First-principles data

MoMgPbSrO6 in I-4, No. 82 | AM05 (remark: doubtful: the cell and its end members may not have kept one structure) | formation energy referenced to the I4/m phases of Sr2MgMoO6 and Pb2MgMoO6 -1.456 meV atom⁻¹